According to LDA, CuAl2O4 (space group Fd-3m) has a highest spin moment of any atom of 0.622 μB.
At the PET-MAD-S 1.6 (machine-learned potential) level, Mg3Cu5 (space group Amm2) shows an E_form of -0.02 eV per atom.
At the MACE-MPA-0 (machine-learned potential) level, iron(III) tantalate (FeTaO4) (space group P21/c, No. 14) (remark: not the ground state) shows a compression modulus of 187 GPa.
At the PBEsol level, P at the S position in a sheet of molybdenum disulfide (MoS2) (x_P = 12.5%) shows a WF of 6.00 eV.
According to PBEsol, Ba3SnO5 (space group I4/mcm, No. 140) (remark: doubtful) has a harmonic average of the effective mass of holes over crystal directions of 1.159 mₑ.
According to r2SCAN, Re at the W position (site 1 of 2) in W2MoCrC4 (space group Pmm2, No. 25) (x_Re = 25%) has a N(E) within ~0.4 eV of EF of 0.196 states/eV per atom.
According to LDA, cesium hexachloropalladate(IV) (Cs2PdCl6) (space group Fm-3m, No. 225) (remark: doubtful) has a harmonic average of the effective mass of holes over crystal directions of 1.482 mₑ.
According to rev-vdW-DF2, an atomically thin sheet of Zn3CdCl8 (space group R-3m, No. 166) (2-layer) has a cleaving energy of 0.21 J/m².